Simulation summary

We ran rev-vdW-DF2 on the reaction TaI5* → TaI4* + I* on Al-terminated Al3Ta(110) (remark: this method missed its lab check) and found that its barrier height from the adsorbed reactant to the transition state is 0.12 eV and its TS energy vs. gas-phase reactant is -2.57 eV.